Im-3m Ta(100) with a Fm-3m La(100) overlayer was studied in r2SCAN+rVV10, where its work per unit area to separate the interface into two free surfaces equals 2.41 J/m², its minimum interfacial distance equals 3.01 Å and its contact potential V_c equals -1.04 eV. Within r2SCAN+rVV10, P2/c YTaO4(11-1) with a P4/mcc NbTe4(100) overlayer (remark: this method failed a lab check: work of separation) is found to have a work per unit area to separate the interface into two free surfaces of 0.34 J/m². P-3m1 SrMg2As2(0001) with a Pm-3m TmAu(111) overlayer was studied in r2SCAN+rVV10 (remark: this method failed a lab check: work of separation), where its work per unit area to separate the interface into two free surfaces equals 1.41 J/m². Within r2SCAN+rVV10, F-43m GaSb(110) with a Fm-3m NdTe(100) overlayer (remark: this method failed a lab check: work of separation) is found to have a work per unit area to separate the interface into two free surfaces of 0.86 J/m².